Within r²SCAN, interstitial H in Pd (space group Fm-3m) (most stable site without zero-point energy, H next to 4 Pd) (remark: run without spin, though r2SCAN would give the crystal moments) is found to have a shortest H-Pd interatomic distance of 1.77 Å and a distance from H to the nearest ideal Pd lattice site of 1.69 Å.